Calculations on cubic CuGaGe in F-43m, #216 with HSE yield an elastic constant C44 of 33.31 GPa, a Poisson's ratio (Voigt–Reuss–Hill average) of 0.365, a longitudinal sound speed in the polycrystalline material of 4.183 km/s, a polycrystalline shear wave velocity of 1.929 km/s and a Debye temperature Θ_D from the average sound velocity of 253.7 K.